Calculated properties

PdNiIn2 (Fm-3m), neutral Ni vacancy, 32-atom cell
functional: r²SCAN
mean outward shift of the defect site's first shell of neighbours: -0.005 Å
largest shift of a host atom: 0.005 Å

V4AuC2S (P-6m2), point defect S_Au^{0}, 32-atom supercell
functional: r²SCAN
mean outward shift of the defect site's first shell of neighbours: -0.020 Å
largest shift of a host atom: 0.070 Å

ordered TaMoSe2.5Te1.5 (P3m1), point defect V_Se^{0} (site 2 of 5), 36-atom supercell
functional: r²SCAN+rVV10
mean outward shift of the defect site's first shell of neighbours: -0.086 Å
largest shift of a host atom: 0.098 Å

La2Ru3RhGe4 (P-4m2), neutral Ge vacancy (next to 1 Ge and 4 Ru), 30-atom cell
functional: r²SCAN
mean outward shift of the defect site's first shell of neighbours: -0.146 Å
largest shift of a host atom: 0.205 Å

Li2TlMnBr6 (P-1), neutral Br vacancy (site 2 of 3), 30-atom cell
functional: r²SCAN
mean outward shift of the defect site's first shell of neighbours: 0.286 Å
largest shift of a host atom: 0.394 Å

Ru3NiAl4 (I4/mmm), point defect V_Al^{0}, 32-atom supercell
functional: r²SCAN
mean outward shift of the defect site's first shell of neighbours: -0.056 Å
largest shift of a host atom: 0.094 Å

Fe3Co4Si (I4/mmm), point defect V_Fe^{0} (8-fold site), 32-atom supercell
functional: r²SCAN
mean outward shift of the defect site's first shell of neighbours: 0.002 Å
largest shift of a host atom: 0.052 Å

MgHf4Zr5 (P4/mmm), point defect V_Hf^{0} (site 2 of 2), 40-atom supercell
functional: r²SCAN
mean outward shift of the defect site's first shell of neighbours: -0.024 Å
largest shift of a host atom: 0.105 Å

ordered Sn0.125Ge0.875Se0.125Te0.875 (P1), point defect Se_Te^{0} (site 6 of 7), 32-atom supercell
functional: GGA-PBEsol
mean outward shift of the defect site's first shell of neighbours: -0.076 Å
largest shift of a host atom: 0.135 Å

Ru2Cu7Al3 (P3m1), point defect Al_Ru^{0} (next to 4 Al, 9 Cu and 1 Ru), 36-atom supercell
functional: r²SCAN
mean outward shift of the defect site's first shell of neighbours: -0.002 Å
largest shift of a host atom: 0.113 Å

Sc4AgCu2Zn (R-3m), point defect Zn_Ag^{0}, 32-atom supercell
functional: r²SCAN
mean outward shift of the defect site's first shell of neighbours: -0.032 Å
largest shift of a host atom: 0.033 Å

ordered Ba0.75Sr0.25 (Cmcm), point defect V_Ba^{0} (next to 4 Ba and 4 Sr), 32-atom supercell
functional: r²SCAN
mean outward shift of the defect site's first shell of neighbours: -0.194 Å
largest shift of a host atom: 0.240 Å

Hf3ZrC4 (Pm-3m), neutral Zr-on-Hf antisite, 64-atom cell
functional: r²SCAN
mean outward shift of the defect site's first shell of neighbours: 0.014 Å
largest shift of a host atom: 0.014 Å

NaTlS3 (Cm), point defect Na_Tl^{0}, 30-atom supercell
functional: r²SCAN
mean outward shift of the defect site's first shell of neighbours: -0.098 Å
largest shift of a host atom: 0.291 Å

ordered Ba0.25Ca0.75Al2 (R3m), point defect Ba_Ca^{0} (next to 12 Al, 3 Ba and 1 Ca), 48-atom supercell
functional: r²SCAN
mean outward shift of the defect site's first shell of neighbours: 0.042 Å
largest shift of a host atom: 0.069 Å

ordered MoVS1.5Te2.5 (P3m1), point defect Vac_Mo^{0} (site 1 of 2), 36-atom supercell
functional: rVV10
mean outward shift of the defect site's first shell of neighbours: 0.034 Å
largest shift of a host atom: 0.228 Å